Computed values

formula, space group, theory, density of states within about 0.2 eV of the Fermi level [states/eV per atom]
Ca5RhPd4, P4/mmm, r²SCAN+SOC, 0.363